{"compound": "ZnO", "system": "Li-N pair (Li_Zn–N_O), charge state -1, C_3v symmetry", "method": "RPBE at r²SCAN's lattice", "mean separation of the defect's nitrogen atom from 3 neighbouring zinc atoms [Å]": 1.911, "mean separation of the defect's lithium atom from 3 neighbouring oxygen atoms [Å]": 1.899}